Calculated properties

PBE gives Sc2ZnS4 (space group Fd-3m) an enthalpy of formation of -1.60 eV atom⁻¹.